First-principles data

Crystal & Space group & System & Theory & Remark & Result \\
\hline
alpha-alumina & R-3c & Ru_Al, μ_tot(q = -2) = 1 μB, μ_tot(q = -3) = 2 μB, q = -2 in a metastable atomic configuration & HISS & one charge is never the lowest (negative U); the carrier changes its orbital on the way; such barriers missed their lab check, and real ones can be far lower & classical thermal barrier for electron capture from the 1D configuration-coordinate model, starting charge state -2 0.05 eV; electron capture barrier from Marcus theory (initial charge state -2) 0.04 eV \\
diamond cubic Si & Fd-3m & Cu on Si's site, net spin 0 μB at charge -1 and 1 μB at charge -2 & HISS & the spin is unsure; a lower electronic state was found; the carrier changes its orbital on the way; such barriers missed their lab check, and real ones can be far lower & classical thermal barrier for electron capture from the 1D configuration-coordinate model, starting charge state -1 0.11 eV; electron capture barrier from Marcus theory (initial charge state -1) 0.03 eV \\
monoclinic zirconia & P21/c & Os_Zr, net magnetization 2 μB (q = 0), 1 μB (q = -1) & HSE06 & such barriers missed their lab check, and real ones can be far lower & classical thermal barrier for electron capture from the 1D configuration-coordinate model, starting charge state 0 0.26 eV; electron capture barrier from Marcus theory (initial charge state 0) 0.24 eV \\
beta-silicon nitride & - & As_N, 3-fold Si-coordinated N site, mean distance 1.74 Å, total magnetic moment 1 μB for q = -1 and 0 μB for q = -2, metastable configuration for q = -1 & HISS & one charge is never the lowest (negative U); such barriers missed their lab check, and real ones can be far lower & classical thermal barrier for electron capture from the 1D configuration-coordinate model, starting charge state -1 0.36 eV; electron capture barrier from Marcus theory (initial charge state -1) 0.46 eV \\
monoclinic HfO2 & P21/c & As on Hf's site, net spin 1 μB at charge 0 and 0 μB at charge -1 & DD-r2SCAN & one charge is never the lowest (negative U); such barriers missed their lab check, and real ones can be far lower & classical thermal barrier for electron capture from the 1D configuration-coordinate model, starting charge state 0 1.50 eV; electron capture barrier from Marcus theory (initial charge state 0) 2.04 eV \\
zinc-blende Si0.5Ge0.5 & - & Ni_Si, chemically ordered alloy, total spin moment of 1 μ_B in the -1 charge state and 2 μ_B in the -2 charge state & HISS & the spin is unsure; the carrier changes its orbital on the way; from an extrapolated curve; such barriers missed their lab check, and real ones can be far lower & classical activation energy for hole capture at charge -2, from the CC diagram 0.70 eV \\
4H-SiC & P63mc & Au on Si's site, on the hexagonal site of Si, net spin 2 μB at charge -1 and 1 μB at charge -2 & HSE06 & from an extrapolated curve; such barriers missed their lab check, and real ones can be far lower & classical thermal barrier for electron capture from the 1D configuration-coordinate model, starting charge state -1 0.55 eV \\
α-quartz silica & P3221 & Ir_i, μ_tot(q = +1) = 2 μB, μ_tot(q = 0) = 1 μB, q = +1 in a metastable atomic configuration & HSE06 & from an extrapolated curve; such barriers missed their lab check, and real ones can be far lower & classical activation energy for hole capture at charge 0, from the CC diagram 2.08 eV \\
wurtzite gallium nitride & P63mc & Cr_Ga, net magnetization 2 μB (q = +1), 3 μB (q = 0) & DD-r2SCAN & such barriers missed their lab check, and real ones can be far lower & classical thermal barrier for electron capture from the 1D configuration-coordinate model, starting charge state +1 0.18 eV; electron capture barrier from Marcus theory (initial charge state +1) 0.19 eV; classical activation energy for hole capture at charge 0, from the CC diagram 0.78 eV; hole capture barrier from Marcus theory (initial charge state 0) 0.57 eV \\
InGaZnO4 (IGZO) & P2/m & Rh_Ga, ordered-cation model, N↑ − N↓ equivalent to 2 μB at q = 0 and 1 μB at q = -1 & r²SCAN & one charge would lose its carrier to a band; such barriers missed their lab check, and real ones can be far lower & classical thermal barrier for electron capture from the 1D configuration-coordinate model, starting charge state 0 0.42 eV \\
diamond-cubic Ge & Fd-3m & Ag on Ge's site, net spin 1 μB at charge -2 and 0 μB at charge -3 & DD-r2SCAN & one charge would lose its carrier to a band; from an extrapolated curve; such barriers missed their lab check, and real ones can be far lower & classical activation energy for hole capture at charge -3, from the CC diagram 1.85 eV \\